otherwise bare InAs(110), reaction Ga(CH3)2* → GaCH3* + CH3* (decomposition of an adsorbed fragment; the group's CH3 moves to a surface In atom that is bonded to its site, and its Ga atom bonds to a surface As atom that is two bonds from its site) at two bonded surface atoms (In-CH3 and As-Ga(CH3)2), 1.57 nm² supercell / r2SCAN+rVV10 / C-In bond length of the newly formed bond in the product: 2.17 angstrom / Ga-As bond length of the newly formed bond in the product: 2.48 angstrom